ScBN2 (space group P3m1, trigonal) / r²SCAN / formation enthalpy: -0.84 eV atom⁻¹
VMoS4 (space group Cm, monoclinic), 2D slab, 1-layer / LDA (remark: doubtful: it includes the strain energy of another functional's geometry) / formation enthalpy: -1.01 eV atom⁻¹
Ti4TaCo5 (space group P4/mmm) / PBEsol / formation enthalpy: -0.36 eV atom⁻¹
ZrTi2WN2 (space group Amm2) / MS0 (remark: doubtful: it includes the strain energy of another functional's geometry) / formation enthalpy: -0.99 eV atom⁻¹
AuPdSrAs2 (space group P4/nmm, tetragonal) / r²SCAN / formation enthalpy: -0.73 eV atom⁻¹
InAl2Ga3PAs5 (space group Cm) / TPSS (remark: doubtful: it includes the strain energy of another functional's geometry) / formation enthalpy: -0.36 eV atom⁻¹
Ti2Pt3Se10 (space group C2/m) / SevenNet-l3i5 (machine-learned potential) (remark: doubtful: it includes the strain energy of another functional's geometry) / formation enthalpy: -0.67 eV atom⁻¹
ordered AgCd1.5Hg0.5AlS4 (space group Pm, monoclinic) / HSE06 / formation enthalpy: -0.69 eV atom⁻¹